According to LDA, AlAgO2 (space group #194) ((11-20) in-plane biaxial strain of +2.4%) has a computed minimum vertical band gap of 2.349 eV.
At the MS1 level, β-O shows a computed band gap of 2.69 eV.
At the WC level, CoMo (space group #51) shows an average DOS within approximately ±0.4 eV of the Fermi level of 1.004 states/eV per atom.
According to HSE06+D3, PtZrS4 (space group #10) (uniaxial strain ∥ [001]: +1%) has a computed band gap of 1.50 eV.
At the AM05 level, Zr3B2 (space group #127) shows an average DOS within approximately ±0.2 eV of the Fermi level of 1.044 states/eV per atom.
At the optPBE-vdW level, Hf6MnAsP (space group P-6) (spins alternating (10-11) planes) (remark: doubtful) shows a max. atomic spin moment ms of 0.000 Bohr magnetons.
At the r2SCAN level, Sr2LuRuO6 (space group P4/mmm) (remark: not the ground state) shows a net magnetic moment μ of 0.27 Bohr magnetons per atom.
According to OFR2, MgIr2Ga2 (space group P4/mbm) (at 1.5 GPa) has an average DOS within approximately ±0.2 eV of the Fermi level of 0.244 states/eV per atom.
According to PBEsol, RhCaF6 (space group #148) has a crystal density of 3.453 g/cc, an avg. NN distance rNN of 1.956 Å, a cell length c of 14.43 Å and an average of the 6 shortest interatomic distances from the Ca site of 2.246 Å.
At the HSE12s level, Co3W (space group #187) shows a computed band gap of 0.00 eV.
At the SevenNet-l3i5 (machine-learned potential) level, Ag2Mg3P2Te (space group #123) (remark: without LO-TO splitting) shows a maximum zone-center phonon frequency (no LO-TO splitting) of 265 cm^-1.
According to LDA, Au3Cu2Sb (space group #65) has a V/N of 16.2 A^3/atom.
At the r2SCAN level, Lu2O (space group #164) shows an elastic Debye temperature θD of 284.1 K.
According to RPA@r2SCAN, ScSH (space group #187) (remark: doubtful: it includes the strain energy of another functional's geometry) has a ΔHf of -1.59 eV/atom.
According to PET-MAD-S 1.6 (machine-learned potential), CuLu5Se6S2 (space group #160) has a polycrystalline shear modulus in the Voigt-Reuss-Hill approximation of 16.45 GPa, a VRH-averaged elastic modulus E of 45.28 GPa, an elastic tensor component C11 of 86.90 GPa, an elastic tensor component C12 of 44.55 GPa, an elastic tensor component C13 of 45.53 GPa and an elastic tensor component C33 of 105.6 GPa.
According to LDA, C2N2O6Se2 (space group C2/c) (on the lattice of C2N2O6S2) has an electron effective mass m* of 1.18 m0.